Computed values

Task: estimate the DD-PBE0 on r2SCAN geometries result for an Rh atom inserted into amorphous La2Si2O7 (charge -1, Fermi level at the gap centre, ⟨lowest-energy site⟩ averaged over the simulation cells) (remark: not checked against measurements; a learned potential made the glass).
Answer: solution energy relative to a free Rh atom -0.90 eV

Q: What does rev-vdW-DF2 give for the reaction HCOO* → HCO* + O* on Rh(100) (remark: not checked against measurements)?
A: The ΔE_r (each adsorbed species calculated separately) is -0.02 eV.

Task: estimate the PBEsol on r2SCAN geometries result for the recoil ejection of SiCl2 from the surface of α-quartz SiO2(0001) with 9.7 geminal silanol groups per nm², after substitution of Cl for OH at 6.3 per nm² (center-of-mass impulse on SiCl2 along the outward normal, with its Si atom 3.86 Å below the highest atom and 2 Si-O bonds to the substrate, cell area 1.44 nm², T = 0 K) (remark: not checked against measurements).
Answer: unrelaxed removal energy of neutral SiCl2 (all atoms fixed) 10.18 eV

Q: What does HSE06 on r2SCAN geometries give for a Ga atom (bonded to 4 O; 3.93 Å from the defect) at an O vacancy holding two H (charge 0; as two H on metals; the missing O was bonded to 4 Zn; nearest metals Zn at 1.6 Å, Zn at 1.8 Å, Zn at 2.3 Å, Zn at 2.6 Å and Zn at 3.4 Å) in amorphous GaZnO_x (Ga/Zn = 1/2) (remark: such values missed their lab check; a learned potential made the glass)?
A: The ⁷¹Ga quadrupole coupling C_Q (eQV_zz/h) is 12.3 MHz.